Computed values

Compound; Method; Remark; Result
Rh (001)/AlF3 (10−10); r2SCAN+rVV10 with HSE06 band edges; -; barrier height ΦBn 2.82 eV
orthorhombic Nb2B3 (010)/hexagonal MoS2 (0001) interface; r2SCAN+rVV10 with HSE06 band edges; this method failed a lab check: a barrier's change between two metals on one substrate; "barrier height ΦBn 0.53 eV; barrier height ΦBp 0.92 eV"
cubic YIr2 (110)/monoclinic SrBi2O4 (100) interface; r2SCAN+rVV10 with HSE06 band edges; this method failed a lab check: a barrier's change between two metals on one substrate; "barrier height ΦBn 0.51 eV; barrier height ΦBp 3.03 eV"
Ccce AuSn4(001) on Pbam Ca2SnO4(010); r2SCAN+rVV10 with HSE06 band edges; this method failed a lab check: a barrier's change between two metals on one substrate; "barrier height ΦBn 1.60 eV; barrier height ΦBp 2.88 eV"